{"formula": "amorphous InGaZnO4 (cooled at 270 K/ps)", "case": "Zn atom (neighbours O at 1.86, 1.95 and 2.10 Å; H at 1.69 Å; nearest metal Zn at 2.70 Å; 1.69 Å from the defect) at an O vacancy holding one H (charge 0; as H on metal; the missing O was bonded to 1 In and 3 Zn; nearest metals Zn at 1.9 Å, Zn at 2.1 Å, Zn at 2.3 Å, In at 2.5 Å and Ga at 3.7 Å)", "xc": "HSE06 on r2SCAN geometries", "remark": "a learned potential made the glass; the structure isn't a minimum in HSE06; this form is never the stable one in HSE06", "s-projected atomic spin population (PAW sphere) [electrons]": 0.003, "p component of the local spin magnetization in the PAW sphere [electrons]": 0.004, "d-projected spin population within the atomic PAW sphere [electrons]": 0.001}